First-principles data

DFT (PBEsol) run on AgAl in Cmcm, orthorhombic, lattice parameters set to AgSn values finished: electronic DOS in a window of about ±0.2 eV centered on the Fermi energy = 0.373 states/eV per atom, mean magnitude of the group velocity on the Fermi surface = 9.825 10⁵ m/s, isotropically averaged Drude plasma energy = 7.328 eV, bulk resistivity × MFP, directional mean = 10.46 10⁻¹⁶ Ω m²
HSE06 hybrid DFT run on stannic selenide (SnSe2) in Fd-3m, cubic finished: calculated band gap = 1.10 eV [measured: SnSe2 (CdI2 type (C6), P-3m1): band gap = 1.0 eV (indirect)]